DFT results

When Sc3AgC (space group #167) is calculated with r2SCAN meta-GGA, the volume is 18.2 A^3/atom. When Y4Ag3Au (space group #123) is calculated with r2SCAN meta-GGA, the volume is 23.6 A^3/atom. When Ni3IrGe4 (space group #6) is calculated with r2SCAN meta-GGA, the volume is 13.9 A^3/atom. When Ti6IrZn (space group #200) is calculated with r2SCAN meta-GGA, the volume is 15.9 A^3/atom.